Simulation summary

[PBE] Be₂Cu [No. 227]: lattice constant a = 6.022 Å; vs measured: a = 5.95 Å (Cu2Mg type (C15))
[r2SCAN] InScAlN₃ [No. 44]: computed band gap = 2.36 eV
[HSE06@PBE] ordered ZnS₀.₅Se₀.₂₅Te₀.₂₅(010) [No. 8], 4.0 Å thick film: electron affinity = 2.99 eV
[PBE] rhombohedral BiFeO₃, Sn incorporated on the Bi sublattice, 1 out of 6: computed widest gap near the Fermi level = 0.322 eV, computed gap between filled and empty levels = 0.000 eV
[BLYP] Fe₂Se₃O₉ [No. 176], neutral native O interstitial, 28-atom supercell (remark: not the ground state): net spin moment of the cell = 20 μB, largest spin moment on one atom = 3.918 μB
[PET-OMat-S (machine-learned potential)] GaAl2As3 [P3m1], neutral As-on-Al antisite (site 2 of 2), 24-atom cell, from the pure elements: formation energy = 2.09 eV
[PBE] Ba₂ZrNbO₆ [No. 123], neutral Ba monovacancy, 30 atoms per supercell, pure elements as reference: formation energy = 2.56 eV
[SevenNet-l3i5 (machine-learned potential)] MnP-type PtSi, As incorporated on the Si sublattice, 1 out of 16: substitution energy = 0.68 eV
[LDA] Mo2SSe3 [P-3m1], neutral S-on-Mo antisite (next to 3 S and 3 Se), 36-atom cell, from the pure elements (remark: doubtful: it includes the strain energy of another functional's geometry): formation energy = 5.45 eV
[HSE06@PBE] alpha-quartz GeO2 [P3221], (0001) surface, 5.6 Å film: ionization energy = 9.33 eV
[WC] NiP(010) [No. 61], 3.4 Å thick film (remark: doubtful: it includes the strain energy of another functional's geometry): surface energy = 1.05 J/m2
[r2SCAN] rosiaite-type SrSb₂O₆(112̄0), 8.0 Å thick film: ionization energy = 7.42 eV
[r2SCAN] Nb6AlGa [Pm-3]: density of states within about 0.4 eV of the Fermi level = 1.166 states/eV per atom
[rev-vdW-DF2] WC-type WN(112̄0), 5.7 Å thick film: computed band gap = 0.00 eV
[LDA] ordered Hf₀.₅Zr₀.₅O₂(010) [No. 11], 7.2 Å thick film: ionization energy = 6.33 eV
[PET-OMat-S (machine-learned potential)] CsRbSCl₆ [No. 216], Ga incorporated on the S sublattice, 1 out of 4: substitution energy = -3.66 eV